Computed values

Q: What does HSE06 give for Ag₄Cd₂SiGeS₈ (Pm) (remark: doubtful: it includes the strain energy of another functional's geometry)?
A: The alloy formation enthalpy from the Pmn21 parent compounds Ag₂CdSiS₄ and Ag₂CdGeS₄ is 0.411 meV per atom.